Computed values

r²SCAN run on AcAl2 [P6/mmm] finished: modulus of rigidity = 46 GPa, Young modulus = 111 GPa
r²SCAN run on cubic LiTa3Os4 [Im-3m] finished: modulus of rigidity = 148 GPa, Young modulus = 376 GPa